Simulation summary

Crystal & Symmetry & Theory & Calculated bandgap [eV] \\
\hline
TiVN$_2$ & P4/mmm & vdW-DF-cx & 0.0 \\